Calculations on the gas-phase abstraction W((CH3)3CN)2(N(CH3)2)2 + OH → W(CH3C(CH2)(CH3)N)((CH3)3CN)(N(CH3)2)2 + H2O with transition-state theory with Eckart tunneling on ωB97M-V//ωB97X-D3(BJ) (remark: not checked against measurements; overstated, as the saddle lies below the reactants) yield a log10 of the reaction probability per collision (100 °C, high-pressure limit) of -3.0, a log10 of the reaction probability per collision (200 °C, high-pressure limit) of -3.3, a log10 of the reaction probability per collision (300 °C, high-pressure limit) of -3.5 and a log10 of the reaction probability per collision (400 °C, high-pressure limit) of -3.5. With transition-state theory with Eckart tunneling on ωB97M-V//ωB97X-D3(BJ), we obtain for the gas-phase protolytic release of cyclopentadiene from CpTa(CO)4 by HBr, leaving TaBr(CO)$_{4}$ (remark: this method missed its lab check on rates) a log10 of the reaction probability per collision (100 °C, high-pressure limit) of -23.9, a log10 of the reaction probability per collision (200 °C, high-pressure limit) of -19.8, a log10 of the reaction probability per collision (300 °C, high-pressure limit) of -17.1 and a log10 of the reaction probability per collision (400 °C, high-pressure limit) of -15.2. Calculations on the gas-phase abstraction Cu(acac)2 + NH2 → Cu(CH3C(O)CHC(CH2)O)(acac) + NH3 (acac: acetylacetonate) with transition-state theory with Eckart tunneling on ωB97M-V//ωB97X-D3(BJ) (remark: not checked against measurements) yield a log10 of the reaction probability per collision (100 °C, high-pressure limit) of -7.2, a log10 of the reaction probability per collision (200 °C, high-pressure limit) of -6.6, a log10 of the reaction probability per collision (300 °C, high-pressure limit) of -6.2 and a log10 of the reaction probability per collision (400 °C, high-pressure limit) of -5.8. With transition-state theory with Eckart tunneling on ωB97M-V//ωB97X-D3(BJ), we obtain for the gas-phase abstraction Co(tmeda)Cl2 + CH3 → Co(CH3N(CH2)CH2CH2N(CH3)CH3)Cl2 + CH4 (tmeda: tetramethylethylenediamine) (remark: not checked against measurements; spin-contaminated) a log10 of the reaction probability per collision (100 °C, high-pressure limit) of -10.1, a log10 of the reaction probability per collision (200 °C, high-pressure limit) of -9.2, a log10 of the reaction probability per collision (300 °C, high-pressure limit) of -8.5 and a log10 of the reaction probability per collision (400 °C, high-pressure limit) of -7.9. With transition-state theory with Eckart tunneling on ωB97M-V//ωB97X-D3(BJ), we obtain for the gas-phase protolysis TaHCp2Cl2 + HCl → TaCp2Cl3 + H2 (remark: this method missed its lab check on rates) a log10 of the reaction probability per collision (100 °C, high-pressure limit) of -19.0, a log10 of the reaction probability per collision (200 °C, high-pressure limit) of -15.9, a log10 of the reaction probability per collision (300 °C, high-pressure limit) of -13.9 and a log10 of the reaction probability per collision (400 °C, high-pressure limit) of -12.5. With transition-state theory with Eckart tunneling on ωB97M-V//ωB97X-D3(BJ), we obtain for the gas-phase formation of Ta(CH$_{3}$CH$_{2}$O)(CH$_{3}$)$_{2}$Cl$_{2}$ and CH$_{4}$ from Ta(CH$_{3}$)$_{3}$Cl$_{2}$ and CH$_{3}$CH$_{2}$OH by protonolysis (remark: this method missed its lab check on rates) a log10 of the reaction probability per collision (100 °C, high-pressure limit) of -10.1, a log10 of the reaction probability per collision (200 °C, high-pressure limit) of -9.3, a log10 of the reaction probability per collision (300 °C, high-pressure limit) of -8.8 and a log10 of the reaction probability per collision (400 °C, high-pressure limit) of -8.4. With transition-state theory with Eckart tunneling on ωB97M-V//ωB97X-D3(BJ), we obtain for the vapor-phase ligand metathesis of TaHBr$_{4}$ with SiH$_{4}$ giving TaH$_{2}$Br$_{3}$ and SiH$_{3}$Br (remark: not checked against measurements) a log10 of the reaction probability per collision (100 °C, high-pressure limit) of -16.0, a log10 of the reaction probability per collision (200 °C, high-pressure limit) of -13.6, a log10 of the reaction probability per collision (300 °C, high-pressure limit) of -12.0 and a log10 of the reaction probability per collision (400 °C, high-pressure limit) of -10.8. With transition-state theory with Eckart tunneling on ωB97M-V//ωB97X-D3(BJ), we obtain for the reaction of ZrF4 with HBr to form ZrBrF3 and HF in the gas phase (remark: this method missed its lab check on rates) a log10 of the reaction probability per collision (100 °C, high-pressure limit) of -6.1, a log10 of the reaction probability per collision (200 °C, high-pressure limit) of -5.5, a log10 of the reaction probability per collision (300 °C, high-pressure limit) of -5.1 and a log10 of the reaction probability per collision (400 °C, high-pressure limit) of -4.8. With transition-state theory with Eckart tunneling on ωB97M-V//ωB97X-D3(BJ), we obtain for the gas-phase abstraction Si(CH3)3(N(CH3)2) + Cl → Si(CH2)(CH3)2(N(CH3)2) + HCl (remark: overstated, as the saddle lies below the reactants) a log10 of the reaction probability per collision (100 °C, high-pressure limit) of -0.8, a log10 of the reaction probability per collision (200 °C, high-pressure limit) of -1.3, a log10 of the reaction probability per collision (300 °C, high-pressure limit) of -1.5 and a log10 of the reaction probability per collision (400 °C, high-pressure limit) of -1.7. With transition-state theory with Eckart tunneling on ωB97M-V//ωB97X-D3(BJ), we obtain for the gas-phase reaction Ru(C2H5)Cp(CO)2 + SiH3NHSiH3 → Ru(N(SiH3)2)Cp(CO)2 + C2H6 (second reactant: a molecular model of an imide bridge; surface modeled: silicon nitride) (remark: not checked against measurements; one step's saddle wasn't found in DFT) a log10 of the reaction probability per collision (100 °C, high-pressure limit) of -32.8, a log10 of the reaction probability per collision (200 °C, high-pressure limit) of -27.2, a log10 of the reaction probability per collision (300 °C, high-pressure limit) of -23.6 and a log10 of the reaction probability per collision (400 °C, high-pressure limit) of -21.0. With transition-state theory with Eckart tunneling on ωB97M-V//ωB97X-D3(BJ), we obtain for the gas-phase protolysis NbH3Cp2 + HCOOH → NbH2(HCOO)Cp2 + H2 (remark: this method missed its lab check on rates) a log10 of the reaction probability per collision (100 °C, high-pressure limit) of -17.7, a log10 of the reaction probability per collision (200 °C, high-pressure limit) of -14.9, a log10 of the reaction probability per collision (300 °C, high-pressure limit) of -13.1 and a log10 of the reaction probability per collision (400 °C, high-pressure limit) of -11.7. Calculations on the gas-phase ligand exchange Ru(acac)2(CO)2 + SiH2I2 → Ru(acac)I(CO)2 + SiH2IOC(CH3)(CHC(CH3)(O)) (acac: acetylacetonate) with transition-state theory with Eckart tunneling on ωB97M-V//ωB97X-D3(BJ) (ωB97X-V for some structures) (remark: not checked against measurements) yield a log10 of the reaction probability per collision (100 °C, high-pressure limit) of -14.8, a log10 of the reaction probability per collision (200 °C, high-pressure limit) of -13.1, a log10 of the reaction probability per collision (300 °C, high-pressure limit) of -12.0 and a log10 of the reaction probability per collision (400 °C, high-pressure limit) of -11.2. With transition-state theory with Eckart tunneling on ωB97M-V//ωB97X-D3(BJ), we obtain for the gas-phase silylation Ti(N(CH3)2)2Cl2 + Si2H6 → Ti(N(CH3)2)(SiH3)Cl2 + SiH3N(CH3)2 (remark: not checked against measurements) a log10 of the reaction probability per collision (100 °C, high-pressure limit) of -22.2, a log10 of the reaction probability per collision (200 °C, high-pressure limit) of -19.0, a log10 of the reaction probability per collision (300 °C, high-pressure limit) of -16.9 and a log10 of the reaction probability per collision (400 °C, high-pressure limit) of -15.4. Calculations on the gas-phase reaction of IrH(CO)$_{3}$ with Si$_{2}$H$_{6}$ giving the oxidative-addition product IrH(SiH$_{3}$)$_{2}$(CO)$_{3}$ with transition-state theory with Eckart tunneling on ωB97M-V//ωB97X-D3(BJ) (remark: this method missed its lab check on rates; may be far slower at low pressure) yield a log10 of the reaction probability per collision (100 °C, high-pressure limit) of -7.4, a log10 of the reaction probability per collision (200 °C, high-pressure limit) of -6.9, a log10 of the reaction probability per collision (300 °C, high-pressure limit) of -6.6 and a log10 of the reaction probability per collision (400 °C, high-pressure limit) of -6.4. With transition-state theory with Eckart tunneling on ωB97M-V//ωB97X-D3(BJ), we obtain for the gas-phase metathesis reaction Hf(N(CH$_{3}$)$_{2}$)4 + Si$_{2}$H$_{6}$ ⟶ HfH(N(CH$_{3}$)$_{2}$)3 + CH$_{3}$N(CH$_{3}$)SiH$_{2}$SiH$_{3}$ (remark: not checked against measurements) a log10 of the reaction probability per collision (100 °C, high-pressure limit) of -9.4, a log10 of the reaction probability per collision (200 °C, high-pressure limit) of -8.8, a log10 of the reaction probability per collision (300 °C, high-pressure limit) of -8.4 and a log10 of the reaction probability per collision (400 °C, high-pressure limit) of -8.1. Calculations on the gas-phase reaction of Rh(CH$_{2}$CHCH$_{2}$)(CO)$_{2}$ with H$_{2}$S giving the oxidative-addition product RhH(CH$_{2}$CHCH$_{2}$)(SH)(CO)$_{2}$ with transition-state theory with Eckart tunneling on ωB97M-V//ωB97X-D3(BJ) (remark: this method missed its lab check on rates; may be far slower at low pressure) yield a log10 of the reaction probability per collision (100 °C, high-pressure limit) of -13.5, a log10 of the reaction probability per collision (200 °C, high-pressure limit) of -11.6, a log10 of the reaction probability per collision (300 °C, high-pressure limit) of -10.3 and a log10 of the reaction probability per collision (400 °C, high-pressure limit) of -9.4.